Relaxed structures from a DFT study of the aqueous cleavage of the Si-O bond of Si(OH)3-OH by F⁻ with NH4⁺; 3 further explicit waters, its parts already together

They can include metastable forms and fragments. Learned potentials proposed many of the starting structures.

An intermediate (1 F, 14 H, 1 N, 7 O and 1 Si atoms, singlet), relaxed in B3LYP-D4 in a continuum of water:
24
pbc="F F F"
O 0.158 1.596 2.261
Si -0.229 0.057 1.729
O -1.829 -0.411 1.461
O 0.975 -1.022 1.356
O -0.257 0.803 0.047
F -0.296 -0.537 3.342
N 1.732 2.233 -0.623
O -0.677 -0.848 -2.08
O 1.924 -1.316 -1.246
O -2.488 -2.15 -0.572
H 0.286 1.644 3.219
H -2.22 -0.838 2.238
H 1.319 -1.039 0.435
H -0.463 0.22 -0.728
H 1.925 2.169 -1.626
H 0.611 1.428 -0.243
H 1.586 3.221 -0.405
H 2.582 1.938 -0.133
H -1.039 -0.454 -2.888
H -1.404 -1.393 -1.678
H 1.061 -1.171 -1.695
H 2.484 -0.582 -1.541
H -3.421 -2.024 -0.804
H -2.319 -1.523 0.174

An intermediate (1 F, 14 H, 1 N, 7 O and 1 Si atoms, singlet), relaxed in B3LYP-D4 in a continuum of water:
24
pbc="F F F"
O 0.808 -0.126 -0.23
Si 0.01 1.476 -0.671
O 1.553 1.991 -1.062
O -0.526 1.603 0.926
O -0.989 0.742 -1.771
F -0.66 3.008 -1.061
N 2.799 -0.012 1.395
O -0.796 -2.127 0.458
O -2.364 -0.286 1.775
O -1.274 -2.018 -2.284
H 0.221 -0.882 0.072
H 2.8 0.862 1.928
H -0.973 2.445 1.102
H 1.584 2.916 -1.343
H 2.781 -0.776 2.076
H 1.641 -0.076 0.45
H 3.698 -0.066 0.909
H -0.941 -0.226 -1.906
H -1.14 -2.231 -0.454
H -1.47 -1.593 0.944
H -1.713 0.42 1.548
H -2.331 -0.361 2.741
H -2.113 -2.183 -2.742
H -0.607 -2.498 -2.801
